First-principles data

hydroxylated monoclinic HfO2(-111), with 2.3 terminal OH and 2.3 bridging OH per nm², Hf atom (in C10H10ClHf; bonded to 10 C and Cl, and to O of the surface) of the adsorbed product of the step O-H* + HfCp2Cl2 → O-Hf(C5H5)2Cl* + HCl, coverage 0.76 per nm²
functional: r²SCAN ΔSCF on r²SCAN+rVV10 geometries
remark: its lab check passed, but had no case like this; the product may have lower forms; less sure for a transition metal in a compound
core-level Hf 4f7/2 binding-energy shift (relative to the substrate's own line): 0.11 eV
initial-state part of the Hf 4f7/2 shift (relative to the substrate's own line): 0.26 eV
final-state (screening) part of the Hf 4f7/2 shift (relative to the substrate's own line): -0.15 eV